First-principles data

## YPt2InP in #129, at 5 GPa
GGA-PBEsol results
unit cell dimension a: 4.311 Å
c-axis lattice parameter: 9.943 Å
ρ: 11.23 g/cm³
mean nearest-neighbour (NN) spacing: 2.602 Å
minimum first-shell distance around Pt: 2.338 Å
maximum distance from Pt to its first-shell neighbors: 2.622 Å